DFT results

* ZnSnSi2O7 [C2]: DFT-r2SCAN electron effective mass m* 0.40 mₑ
* NbTaLi₂O₆ [C2], ε_[010] = +2%, uniaxial: DFT-PBEsol electron effective mass m* 2.07 mₑ
* Ga₂Te₂ClI, freestanding sheet, in-plane ε_xx = ε_yy = +1.5%: DFT-PBEsol (remark: doubtful: the k-points may have missed a band edge, or a crossing of bands) electron effective mass m* 0.32 mₑ
* BaNiF4 [Cmc21], +1.5% uniaxial strain along [100]: vdW-DF (remark: doubtful) electron effective mass m* 1.82 mₑ
* magnesium orthogermanate [Fd3̄m], -1% (110) biaxial strain: DFT (LDA) electron effective mass m* 0.32 mₑ
* lead scandium tantalate [Amm2]: DFT-PBEsol (remark: doubtful) electron effective mass m* 0.34 mₑ
* Ca₂Cs₂Cl₃Br₃ [Pmm2]: DFT-r2SCAN (remark: doubtful: the result may have an error that comes from the set-up or the analysis) electron effective mass m* 0.58 mₑ
* TiZrHf₂O₈ [Pm], +4.5% (010) biaxial strain: DFT-PBEsol (remark: doubtful) electron effective mass m* 4.55 mₑ
* Cs5NaSe3 [P-62m]: DFT-PBE electron effective mass m* 0.31 mₑ
* ZrPbBa₂O₆ [P4/mmm]: DFT-PBEsol electron effective mass m* 0.30 mₑ
* Na2Mg2CS [P4mm], -1.5% biaxial strain in the (001) plane: DFT-r2SCAN electron effective mass m* 0.22 mₑ
* InGaSeTe [R3m]: r2SCAN+D3(BJ) electron effective mass m* 0.11 mₑ
* Zn₂GeSiN₄ [Pc], ε_[001] = -1.5%, uniaxial: DFT (LDA) electron effective mass m* 0.27 mₑ
* Hf₂SrBaO₆ [Fm3̄m], lattice fixed to that of BaSrTi₂O₆: DFT-PBEsol electron effective mass m* 0.41 mₑ
* AgBP₂S₆, freestanding sheet, in-plane ε_xx = ε_yy = -0.75%: DFT-PBEsol electron effective mass m* 0.70 mₑ
* MgSc6HfO12 [C2], -1% biaxial strain in the (001) plane: PW91 electron effective mass m* 0.80 mₑ
* Na2BiSbO6 [R3], -0.5% biaxial strain in the (0001) plane: DFT-PBE electron effective mass m* 0.43 mₑ
* GaInSc₂O₆ [Cm]: DFT (LDA) electron effective mass m* 0.41 mₑ
* LiC [Immm], +2% (001) biaxial strain: GLLB-SC (remark: doubtful) electron effective mass m* 0.80 mₑ
* VInSr₂O₆ [Fm3̄m]: mBJ (remark: doubtful) electron effective mass m* 3.44 mₑ
* TiZr₂Pb₃O₉ [Amm2], -4.5% (100) biaxial strain: DFT-PBE electron effective mass m* 0.31 mₑ
* Sn₅MgO₆ [Cm]: PBE+D3(BJ) electron effective mass m* 0.31 mₑ
* ZrHf₃O₈ [P4̄2m]: DFT-PBE electron effective mass m* 0.91 mₑ
* Sc3TaO7 [C2221]: DFT-PBE electron effective mass m* 1.49 mₑ
* rhombohedral perovskite potassium niobate: DFT-PBEsol electron effective mass m* 0.56 mₑ
* MoWO₆, freestanding sheet: GLLB-SC electron effective mass m* 0.59 mₑ
* Ga₃AlIn₄P₆As₂ [Pm], -2.4% equibiaxial strain in (001), other strain components zero: DFT-PBE (remark: doubtful: the gap is so narrow that the bands may be inverted) electron effective mass m* 0.06 mₑ
* ZnSiCl₆ [R3̄]: r2SCAN+D3(BJ) electron effective mass m* 0.56 mₑ
* HfGeSi4N8 [I-4], +1.5% uniaxial strain along [001]: DFT-PBE electron effective mass m* 0.55 mₑ
* TiSiC₂ [P6₃mc], -1.6% (112̄0) biaxial strain: DFT-PBE (remark: doubtful: the k-points may have missed a band edge, or a crossing of bands) electron effective mass m* 0.67 mₑ
* La2S2Te [I4/mmm], at 4 GPa: PBE+D3 (remark: doubtful) electron effective mass m* 0.42 mₑ
* wurtzite zinc selenide, +0.75% (0001) biaxial strain: DFT-PBE electron effective mass m* 0.09 mₑ [experimental value: unstrained ZnSe (cubic, F-43m): electron mass 0.16 m_e]